crystal  space group  case  theory  energy relative to the unstrained cell [meV/atom]  mean in-plane stress, positive in tension [GPa]
SnSiGe2  P-4m2  -1% biaxial strain in the (001) plane  GGA-PBE  1.774  -1.077